r²SCAN run on Na5UO2(HSO4)(SO4)3·H2O (P-1) finished: calculated least direct gap with spin-orbit coupling = 1.97 eV
r²SCAN run on TlHSO4 (P21/m) finished: calculated least direct gap with spin-orbit coupling = 4.87 eV
r²SCAN run on SrCaSn (F4̄3m) finished: calculated least direct gap with spin-orbit coupling = 0.76 eV
r²SCAN+rVV10 run on NaCaBiCl₆ (P3̄1c) finished: calculated least direct gap with spin-orbit coupling = 3.50 eV